DFT results

hybrid DFT (HSE06) gives Ho<sub>2</sub>CF<sub>2</sub> (P-3m1) an electronic permittivity of 5.66, a refractive index of 2.38, a birefringence of 0.551, a reflectance below the gap of 0.166 and an electronic polarisability of 10.4 Å³ per formula unit.
DFT (r2SCAN) gives PdBaTeO<sub>6</sub> (P312) an electronic permittivity of 4.42, an ionic permittivity of 5.75, a refractive index of 2.10, a birefringence of 0.427, a reflectance below the gap of 0.126 and an electronic polarisability of 17.5 Å³ per formula unit.
hybrid DFT (HSE06) gives NaScP2S6 (Fdd2) an electronic permittivity of 4.04, a refractive index of 2.01, a birefringence of 0.267, a reflectance below the gap of 0.113 and an electronic polarisability of 30.5 Å³ per formula unit.
hybrid DFT (HSE06) predicts that CdNa<sub>2</sub>Ge<sub>2</sub>S<sub>6</sub> (Cc) has an electronic permittivity of 4.23, a refractive index of 2.06, a birefringence of 0.113, a reflectance below the gap of 0.120 and an electronic polarisability of 33.2 Å³ per formula unit.
DFT (r2SCAN) predicts that KH4C2PO6 (P21) has an electronic permittivity of 2.31, an ionic permittivity of 2.61, a refractive index of 1.52, a birefringence of 0.059, a reflectance below the gap of 0.043 and an electronic polarisability of 11.1 Å³ per formula unit.
r2SCAN+U and HSE06 gives Fe<sub>2</sub>Sr<sub>3</sub>O<sub>5</sub> (Cmmm) (remark: has imaginary modes) an electronic permittivity of 4.53, a refractive index of 2.13, a birefringence of 0.263, a reflectance below the gap of 0.130, an electronic polarisability of 18.3 Å³ per formula unit and a highest polar longitudinal frequency of 613 cm-1.
As measured, GeTe (R3m) has an electronic permittivity of 37 (crystalline, degenerate p-type) and a refractive index of 6. hybrid DFT (HSE06) gives germanium telluride (GeTe) (Pmmn) an electronic permittivity of 47.4, a refractive index of 6.88, a birefringence of 1.899, a reflectance below the gap of 0.557 and an electronic polarisability of 12.0 Å³ per formula unit.
hybrid DFT (HSE06) predicts that SrFeF4 (I4/mcm) has an electronic permittivity of 2.23, a refractive index of 1.49, a birefringence of 0.012, a reflectance below the gap of 0.039 and an electronic polarisability of 6.13 Å³ per formula unit.
r2SCAN+U and HSE06 predicts that Cr<sub>2</sub>BiSbO<sub>8</sub> (Cmmm) has an electronic permittivity of 5.08, an ionic permittivity of 6.84, a refractive index of 2.25, a birefringence of 0.196, a reflectance below the gap of 0.148 and an electronic polarisability of 18.6 Å³ per formula unit.
DFT (r2SCAN) gives GaInSrF<sub>6</sub> (P312) (remark: has imaginary modes) an electronic permittivity of 2.43, a refractive index of 1.56, a birefringence of 0.017, a reflectance below the gap of 0.048, an electronic polarisability of 12.6 Å³ per formula unit and a highest polar longitudinal frequency of 505 cm-1.
r2SCAN and r2SCAN+rVV10 predicts that BiSe2 (C2/m) has an electronic permittivity of 12.1, an ionic permittivity of 29.5, a refractive index of 3.48, a birefringence of 0.694, a reflectance below the gap of 0.306 and an electronic polarisability of 16.6 Å³ per formula unit.
r2SCAN and r2SCAN+rVV10 predicts that SrPo (Fm-3m) has an electronic permittivity of 6.16, an ionic permittivity of 4.82, a refractive index of 2.48, a birefringence of 0.000, a reflectance below the gap of 0.181 and an electronic polarisability of 11.9 Å³ per formula unit.
hybrid DFT (HSE06) gives C3H8CaNO7P (P21) an electronic permittivity of 2.48, a refractive index of 1.58, a birefringence of 0.068, a reflectance below the gap of 0.050 and an electronic polarisability of 14.9 Å³ per formula unit.
hybrid DFT (HSE06) gives Heusler AlVFe<sub>2</sub> an electronic permittivity of 24.9, a refractive index of 4.99, a birefringence of 0.000, a reflectance below the gap of 0.444 and an electronic polarisability of 9.60 Å³ per formula unit.
DFT (r2SCAN) predicts that Li<sub>3</sub>ScB<sub>2</sub>O<sub>6</sub> (P2<sub>1</sub>/c) has an electronic permittivity of 2.97, an ionic permittivity of 6.53, a refractive index of 1.72, a birefringence of 0.053, a reflectance below the gap of 0.071 and an electronic polarisability of 10.9 Å³ per formula unit.
r2SCAN and r2SCAN+rVV10 predicts that AgLaSr<sub>2</sub>Se<sub>4</sub> (P2/m) (remark: has imaginary modes) has an electronic permittivity of 5.96, a refractive index of 2.44, a birefringence of 0.049, a reflectance below the gap of 0.175, an electronic polarisability of 33.8 Å³ per formula unit and a highest polar longitudinal frequency of 211 cm-1.
hybrid DFT (HSE06) gives RuSr<sub>4</sub>O<sub>6</sub> (R-3c) an electronic permittivity of 4.12, a refractive index of 2.03, a birefringence of 0.058, a reflectance below the gap of 0.116 and an electronic polarisability of 19.8 Å³ per formula unit.
DFT (r2SCAN) gives Ba4CaCu2O6(CO3) (Amm2) (remark: Its Cu is formally divalent, but has no moment here. Opposed spins weren't tried, and may lie lower and have a far wider gap, so this state and its values may be false) an electronic permittivity of 4.08, an ionic permittivity of 10.4, a refractive index of 2.02, a birefringence of 0.112, a reflectance below the gap of 0.114 and an electronic polarisability of 32.9 Å³ per formula unit.
DFT (r2SCAN) gives AlGaZnF<sub>6</sub> (P312) an electronic permittivity of 2.38, an ionic permittivity of 14.6, a refractive index of 1.54, a birefringence of 0.007, a reflectance below the gap of 0.045 and an electronic polarisability of 9.68 Å³ per formula unit.
hybrid DFT (HSE06) gives SrBF<sub>10</sub>P (P-62m) an electronic permittivity of 1.84, a refractive index of 1.36, a birefringence of 0.003, a reflectance below the gap of 0.023 and an electronic polarisability of 8.90 Å³ per formula unit.
hybrid DFT (HSE06) predicts that Mg<sub>2</sub>CaSb<sub>2</sub> (P-3m1) has an electronic permittivity of 8.92, a refractive index of 2.99, a birefringence of 0.057, a reflectance below the gap of 0.248 and an electronic polarisability of 24.4 Å³ per formula unit.
DFT (r2SCAN) predicts that PdZnBi<sub>2</sub>O<sub>6</sub> (R3) has an electronic permittivity of 8.45, an ionic permittivity of 27.9, a refractive index of 2.91, a birefringence of 0.130, a reflectance below the gap of 0.238 and an electronic polarisability of 21.5 Å³ per formula unit.
hybrid DFT (HSE06) predicts that silver fluorosulfate (AgSO<sub>3</sub>F) (P2<sub>1</sub>) has an electronic permittivity of 2.52, a refractive index of 1.59, a birefringence of 0.068, a reflectance below the gap of 0.052 and an electronic polarisability of 6.71 Å³ per formula unit.
hybrid DFT (HSE06) predicts that Ba4B11O20F (Cmc21) has an electronic permittivity of 2.61, a refractive index of 1.62, a birefringence of 0.015, a reflectance below the gap of 0.055 and an electronic polarisability of 36.4 Å³ per formula unit.
hybrid DFT (HSE06) gives CoFe<sub>2</sub>P<sub>3</sub>O<sub>12</sub> (R-3c) an electronic permittivity of 4.14, a refractive index of 2.03, a birefringence of 0.115, a reflectance below the gap of 0.116 and an electronic polarisability of 25.9 Å³ per formula unit.
hybrid DFT (HSE06) gives K<sub>5</sub>NaCe<sub>2</sub>S<sub>6</sub>O<sub>24</sub> (C2/m) an electronic permittivity of 2.44, a refractive index of 1.56, a birefringence of 0.044, a reflectance below the gap of 0.048 and an electronic polarisability of 42.0 Å³ per formula unit.
Experimentally, Hg6Si2O7 (C2/m) has a refractive index of 2.58 (at 589 nm, greatest principal value). DFT (r2SCAN) gives edgarbaileyite (Hg<sub>6</sub>Si<sub>2</sub>O<sub>7</sub>) an electronic permittivity of 5.27, an ionic permittivity of 5.96, a refractive index of 2.30, a birefringence of 0.474, a reflectance below the gap of 0.155 and an electronic polarisability of 35.9 Å³ per formula unit.
Experimentally, AlP (F-43m) has an electronic permittivity of 7.4 (cubic) and a refractive index of 3 (zincblende, 300 K). DFT (r2SCAN) gives zinc-blende AlP (F-43m) an electronic permittivity of 7.33, an ionic permittivity of 2.17, a refractive index of 2.71, a birefringence of 0.000, a reflectance below the gap of 0.212 and an electronic polarisability of 6.66 Å³ per formula unit.
DFT (r2SCAN) gives RhAuSe<sub>2</sub> (R-3m) an electronic permittivity of 13.8, an ionic permittivity of 0.82, a refractive index of 3.71, a birefringence of 0.290, a reflectance below the gap of 0.331 and an electronic polarisability of 17.0 Å³ per formula unit.
r2SCAN and r2SCAN+rVV10 gives NaH<sub>6</sub>TeO<sub>6</sub>F (R3) an electronic permittivity of 2.55, an ionic permittivity of 3.80, a refractive index of 1.60, a birefringence of 0.027, a reflectance below the gap of 0.053 and an electronic polarisability of 11.1 Å³ per formula unit.
hybrid DFT (HSE06) gives CoRb<sub>2</sub>F<sub>4</sub> (I4/mmm) an electronic permittivity of 2.18, a refractive index of 1.48, a birefringence of 0.010, a reflectance below the gap of 0.037 and an electronic polarisability of 7.89 Å³ per formula unit.
When CaZn2Si2O7(H2O) (junitoite) is measured, the refractive index is 1.664 (at 589 nm). hybrid DFT (HSE06) predicts that CaZn<sub>2</sub>Si<sub>2</sub>O<sub>7</sub>·H<sub>2</sub>O (Aea2) has an electronic permittivity of 2.73, a refractive index of 1.65, a birefringence of 0.010, a reflectance below the gap of 0.060 and an electronic polarisability of 14.6 Å³ per formula unit.